DFT results

Crystal	Symmetry	Method	Shear modulus [GPa]	Young's modulus [GPa]	Poisson ratio	Density [g/cm³]	Hydrostatic bulk modulus [GPa]	Universal anisotropy index
tetragonal Pd1 Ta2	P4/nmm	r2SCAN meta-GGA	71.7	193	0.35	15.3	210	0.61
C15 Laves phase BaRh2	-	r2SCAN meta-GGA	31.1	85.0	0.37	9.39	105	0.02
monoclinic C3H5CuIN3S	P2_1/c	r2SCAN+rVV10	5.2	14.1	0.34	2.77	14.5	11
TiCo4Cu	F-43m	r2SCAN meta-GGA	64.2	172	0.34	8.01	177	0.34
tetragonal Mo1 Ta4 W1	P4/mmm	r2SCAN meta-GGA	58.7	162	0.38	16.2	228	0.56
RhV2S4	C2/m	r2SCAN meta-GGA	60.3	149	0.24	4.93	94.3	0.21
monoclinic Au2 Nb3 Ta4	C2/m	r2SCAN meta-GGA	63.5	172	0.35	14.5	196	0.58
Sr2Ag(PO4)2	C2/m	r2SCAN meta-GGA	25.3	67.6	0.34	4.07	68.3	3.0
CaO3	Aea2	r2SCAN meta-GGA	29.0	77.8	0.34	3.03	79.3	0.88
triclinic C14H11ClN2OS	P-1	r2SCAN+rVV10	5.3	14.0	0.31	1.54	11.3	3.3
tetragonal Bi1 La2 Pd2	P4/mbm	r2SCAN+rVV10	22.1	60.8	0.37	9.27	80.6	0.28
orthorhombic Al1 Ba3 Ga1 Si2	Imm2	r2SCAN meta-GGA	23.9	59.2	0.24	4.31	37.5	0.68